Computed values

At the r²SCAN+rVV10//rev-vdW-DF2 level, *CH$_{3}$C(C)CH$_{2}$ → *CH$_{3}$C(C)CH + *H over Ru(0001) (remark: not checked against measurements) shows a reaction energy (each species adsorbed separately) of -0.27 eV.
According to rev-vdW-DF2//r²SCAN+rVV10, the reaction AlEt3 → AlEt2* + Et* (AlEt3 = triethylaluminium) at a full inhibitor layer of butanethiol (bound by BuSH → C4H9S* + ½ H2; 5.9 per nm²) on bare Mo(110) (1.54 nm² cell) (remark: not checked against measurements; the inhibitors move aside, over an unknown barrier) has a reaction energy (from the separated reactants to the adsorbed products) of 2.14 eV.